Relaxed structures from a DFT study of a free-standing 0.43 nm diameter [111] nanowire of HfN (Fm-3m); 10 atoms per repeat

They can include metastable forms, forms that only their symmetry keeps from distorting, and reference structures, such as a clean host or a free molecule. Many lattices were held, and may come from another functional.

A wire (5 Hf and 5 N atoms), relaxed in PBEsol:
10
Lattice="7.8055 0 0 0 14.9 0 0 -7.45 12.9038" pbc="T F F"
N 1.172 3.958 4.653
Hf 5.158 4.231 4.915
Hf 2.434 4.877 5.686
Hf 0 3.322 6.219
N 3.903 3.377 6.251
N 6.307 4.756 6.359
N 1.498 4.16 7.391
N 6.634 2.284 7.553
Hf 2.648 2.647 7.659
Hf 5.372 3.638 7.833

A wire (5 Hf and 5 N atoms), relaxed in r2SCAN:
10
Lattice="7.8055 0 0 0 14.9 0 0 -7.45 12.9038" pbc="T F F"
N 1.143 3.993 4.637
Hf 5.14 4.238 4.908
Hf 2.407 4.894 5.674
Hf 0 3.303 6.208
N 3.902 3.377 6.252
N 6.307 4.735 6.346
N 1.497 4.141 7.379
N 6.663 2.288 7.591
Hf 2.665 2.646 7.67
Hf 5.399 3.635 7.853

A wire (5 Hf and 5 N atoms, spin-polarized), relaxed in r2SCAN:
10
Lattice="7.8055 0 0 0 14.9 0 0 -7.45 12.9038" pbc="T F F"
N 1.09 3.917 4.647
Hf 5.194 4.301 4.918
Hf 2.395 4.84 5.623
N 3.924 3.403 6.208
Hf 7.8 3.292 6.271
N 6.336 4.775 6.385
N 1.529 4.129 7.374
N 6.592 2.29 7.605
Hf 2.702 2.627 7.636
Hf 5.368 3.675 7.852
